crystal, symmetry, functional, result, experiment
Bi2 Co1 O8 Ru1, #65, r2SCAN+U, K_0 158 GPa, -
olivine Mn2GeS4, -, r2SCAN meta-GGA, bulk-to-shear modulus ratio 2.01; v_l 5.23 km s⁻¹; shear sound velocity 2.86 km s⁻¹; average elastic wave velocity v_m 3.19 km s⁻¹; Debye temperature T_D 348 K; κ_min 0.82 W/m-K, -
In1 Pd6 Sc1, #123, r2SCAN meta-GGA, ε_1 at 633 nm 8.1; imaginary relative permittivity (2nk) at 633 nm 28, -
PbSe, Cm, r2SCAN shifted to the HSE06 gap + spin-orbit coupling, "static refractive index n(0) 3.66; ε_∞ 13.4; real part of the complex refractive index at 589 nm 4.50; long-wavelength Δn 0.374; refractive-index anisotropy at 589 nm 0.263; E_onset (direct absorption, α = 1/μm) 1.10 eV", "PbSe (Fm-3m): refractive index = 4.74 (at 10420 nm), electronic permittivity = 22.9 (low temperature)"